First-principles data

* Ir(111) slab with a p(2×2) array of O adatoms in threefold fcc positions (¼ monolayer), intact adsorbed Zr(NMe2)4, coverage = 0.98/nm2: r²SCAN on r²SCAN+rVV10 geometries work function with the adsorbate 4.10 eV
* Pt(MeCp)Me3 adsorbed on a free monolayer of MoS2, molecular adsorption, coverage 0.72 nm⁻²: r²SCAN+rVV10 net Bader charge on the adsorbate 0.00 e, vacuum level shift on adsorption -0.16 eV